Task: estimate the r2SCAN result for TaAg3Ca2O6 [C2/m].
Answer: mean on site force constant (Ag) 129 N/m, mean on site force constant (Ca) 152 N/m, mean on site force constant (Ta) 418 N/m and mean on site force constant (O) 197 N/m

Task: estimate the r2SCAN result for GdLa7O12 [I2_12_12_1].
Answer: mean on site force constant (La) 200 N/m, mean on site force constant (Gd) 210 N/m and mean on site force constant (O) 115 N/m

Q: What does r²SCAN+rVV10 give for NiPt2Se6 [C2/m]?
A: The mean on site force constant (Ni) is 216 N/m, the mean on site force constant (Pt) is 300 N/m and the mean on site force constant (Se) is 144 N/m.

Q: What does r2SCAN give for tetragonal scheelite bismuth vanadate?
A: The mean on site force constant (Bi) is 120 N/m, the mean on site force constant (V) is 697 N/m and the mean on site force constant (O) is 199 N/m.

Task: estimate the r²SCAN+rVV10 result for GdNHBr [P6_3mc].
Answer: mean on site force constant (Gd) 189 N/m, mean on site force constant (N) 342 N/m, mean on site force constant (H) 229 N/m and mean on site force constant (Br) 61 N/m

Q: What does r2SCAN give for Pm2O3 [Ia-3]?
A: The mean on site force constant (Pm) is 229 N/m and the mean on site force constant (O) is 146 N/m.

Task: estimate the r²SCAN+rVV10 result for MgAl2Se4 [I-42m].
Answer: mean on site force constant (Mg) 104 N/m, mean on site force constant (Al) 169 N/m and mean on site force constant (Se) 132 N/m

Q: What does r2SCAN give for lithium peroxide [C2/m]?
A: The mean on site force constant (Li) is 84 N/m and the mean on site force constant (O) is 196 N/m.